DFT results

We ran rev-vdW-DF2 on the MoO(acac) surface species on the (321) facet of Mo (acac: acetylacetonate) and found that its nearest-neighbor distance from adsorbate Mo to surface Mo is 2.56 Å, its minimum adsorbate–surface C–Mo distance is 2.46 Å, its minimum adsorbate–surface O–Mo distance is 2.04 Å, its longest Mo-C bond length in the adsorbate is 2.52 Å, its longest C–C bond in the adsorbed species is 1.51 Å and its longest C-O bond length in the adsorbate is 1.46 Å.